{"compound": "Zn₃Ag₂Pd", "space_group": "P4/mmm", "method": "r²SCAN", "mean interband ε″ (800–2500 nm)": 19}
{"compound": "MgY₈S₄", "space_group": "I4/m", "method": "r2SCAN+rVV10", "mean interband ε″ (800–2500 nm)": 27}